First-principles data

[transition-state theory with Eckart tunneling on ωB97M-V//ωB97X-D3(BJ)] gas-phase ligand-exchange reaction MoH(O)2Br + AlH3 → MoH2(O)2 + AlH2Br (remark: not checked against measurements; in ωB97M-V at 300 °C it's limited by collisions, so only an upper bound; overstated, as the saddle lies below the reactants; the pair may be trapped as a complex): log₁₀ reaction probability per collision (100 °C, high-pressure limit) = 0.0, log₁₀ reaction probability per collision (200 °C, high-pressure limit) = 0.0, log₁₀ reaction probability per collision (300 °C, high-pressure limit) = 0.0, log₁₀ reaction probability per collision (400 °C, high-pressure limit) = 0.0
[transition-state theory with Eckart tunneling on ωB97M-V//ωB97X-D3(BJ)] the gas-phase protolysis Nb((CH3)3CN)(N(CH3)2)3 + (CH3)3CNH2 → Nb((CH3)3CNH)((CH3)3CN)(N(CH3)2)2 + HN(CH3)2 (remark: this method missed its lab check on rates): log₁₀ reaction probability per collision (100 °C, high-pressure limit) = -9.1, log₁₀ reaction probability per collision (200 °C, high-pressure limit) = -8.7, log₁₀ reaction probability per collision (300 °C, high-pressure limit) = -8.4, log₁₀ reaction probability per collision (400 °C, high-pressure limit) = -8.2
[transition-state theory with Eckart tunneling on ωB97M-V//ωB97X-D3(BJ)] gas-phase ligand exchange Rh(Me-amd)(CO)2 + Al(CH3)3 → Rh(CH3)(CO)2 + Al(Me-amd)(CH3)2, Me-amd: N,N'-dimethylacetamidinate (remark: not checked against measurements; one step's saddle wasn't found in DFT; overstated, as the saddle lies below the reactants; the pair may be trapped as a complex): log₁₀ reaction probability per collision (100 °C, high-pressure limit) = -0.1, log₁₀ reaction probability per collision (200 °C, high-pressure limit) = -1.0, log₁₀ reaction probability per collision (300 °C, high-pressure limit) = -1.9, log₁₀ reaction probability per collision (400 °C, high-pressure limit) = -2.5
[transition-state theory with Eckart tunneling on ωB97M-V//ωB97X-D3(BJ)] the gas-phase ligand exchange TiBr4 + GeH4 → TiHBr3 + GeH3Br (remark: not checked against measurements): log₁₀ reaction probability per collision (100 °C, high-pressure limit) = -22.5, log₁₀ reaction probability per collision (200 °C, high-pressure limit) = -18.4, log₁₀ reaction probability per collision (300 °C, high-pressure limit) = -15.8, log₁₀ reaction probability per collision (400 °C, high-pressure limit) = -13.9
[transition-state theory with Eckart tunneling on ωB97M-V//ωB97X-D3(BJ)] gas-phase reaction Ir(Me-amd)(CO) + CH3CH2I → Ir(Me-amd)(C2H5)I(CO), Me-amd: N,N'-dimethylacetamidinate (remark: this method missed its lab check on rates; overstated, as the saddle lies below the reactants; may be far slower at low pressure; backside and radical paths weren't searched): log₁₀ reaction probability per collision (100 °C, high-pressure limit) = -0.3, log₁₀ reaction probability per collision (200 °C, high-pressure limit) = -1.4, log₁₀ reaction probability per collision (300 °C, high-pressure limit) = -2.3, log₁₀ reaction probability per collision (400 °C, high-pressure limit) = -2.9
[transition-state theory with Eckart tunneling on ωB97M-V//ωB97X-D3(BJ)] insertion WO2Cl2(g) + GeH2(g) → WO2(GeH2Cl)Cl(g) (remark: this method missed its lab check on rates; in ωB97M-V at 300 °C it's limited by collisions, so only an upper bound; overstated, as the saddle lies below the reactants; may be far slower at low pressure): log₁₀ reaction probability per collision (100 °C, high-pressure limit) = 0.0, log₁₀ reaction probability per collision (200 °C, high-pressure limit) = 0.0, log₁₀ reaction probability per collision (300 °C, high-pressure limit) = 0.0, log₁₀ reaction probability per collision (400 °C, high-pressure limit) = 0.0
[transition-state theory with Eckart tunneling on ωB97M-V//ωB97X-D3(BJ)] gas-phase abstraction reaction between Al(N(CH3)2)3 and CH3 producing Al(CH3NCH2)(N(CH3)2)2 plus CH4: log₁₀ reaction probability per collision (100 °C, high-pressure limit) = -7.9, log₁₀ reaction probability per collision (200 °C, high-pressure limit) = -7.1, log₁₀ reaction probability per collision (300 °C, high-pressure limit) = -6.5, log₁₀ reaction probability per collision (400 °C, high-pressure limit) = -6.1
[transition-state theory with Eckart tunneling on ωB97M-V//ωB97X-D3(BJ)] the gas-phase ligand exchange Ir(EtCp)(CO)2 + AlCl3 → IrCl(CO)2 + Al(EtCp)Cl2 (remark: not checked against measurements; in ωB97M-V at 300 °C it's limited by the products' separation, so only an upper bound; the pair may be trapped as a complex): log₁₀ reaction probability per collision (100 °C, high-pressure limit) = -20.5, log₁₀ reaction probability per collision (200 °C, high-pressure limit) = -16.0, log₁₀ reaction probability per collision (300 °C, high-pressure limit) = -13.0, log₁₀ reaction probability per collision (400 °C, high-pressure limit) = -11.0
[transition-state theory with Eckart tunneling on ωB97M-V//ωB97X-D3(BJ)] protonolysis reaction SiF4(g) + (CH3)2NNH2(g) → SiF3NHN(CH3)2(g) + HF(g) (remark: this method missed its lab check on rates): log₁₀ reaction probability per collision (100 °C, high-pressure limit) = -19.2, log₁₀ reaction probability per collision (200 °C, high-pressure limit) = -16.3, log₁₀ reaction probability per collision (300 °C, high-pressure limit) = -14.3, log₁₀ reaction probability per collision (400 °C, high-pressure limit) = -13.0
[transition-state theory with Eckart tunneling on ωB97M-V//ωB97X-D3(BJ)] the gas-phase protolysis Al(CH3CH(CH3)O)(CH3O)(CH3) + CH3OH → Al(CH3CH(CH3)O)(CH3O)2 + CH4 (remark: this method missed its lab check on rates; overstated, as the saddle lies below the reactants): log₁₀ reaction probability per collision (100 °C, high-pressure limit) = -4.3, log₁₀ reaction probability per collision (200 °C, high-pressure limit) = -4.6, log₁₀ reaction probability per collision (300 °C, high-pressure limit) = -4.8, log₁₀ reaction probability per collision (400 °C, high-pressure limit) = -4.9
[transition-state theory with Eckart tunneling on ωB97M-V//ωB97X-D3(BJ)] gas-phase ligand-exchange reaction CrO2Cl2 + SiH2I2 → CrO2ClI + SiH2ClI (remark: not checked against measurements): log₁₀ reaction probability per collision (100 °C, high-pressure limit) = -20.4, log₁₀ reaction probability per collision (200 °C, high-pressure limit) = -17.3, log₁₀ reaction probability per collision (300 °C, high-pressure limit) = -15.3, log₁₀ reaction probability per collision (400 °C, high-pressure limit) = -13.9
[transition-state theory with Eckart tunneling on ωB97M-V//ωB97X-D3(BJ)] gas-phase ligand metathesis Pt(acac)2 + SiH2I2 → Pt(acac)I + SiH2IOC(CH3)(CHC(CH3)(O)), acac: acetylacetonate (remark: not checked against measurements; a lower saddle may exist; the pair may be trapped as a complex): log₁₀ reaction probability per collision (100 °C, high-pressure limit) = -20.3, log₁₀ reaction probability per collision (200 °C, high-pressure limit) = -17.2, log₁₀ reaction probability per collision (300 °C, high-pressure limit) = -15.2, log₁₀ reaction probability per collision (400 °C, high-pressure limit) = -13.8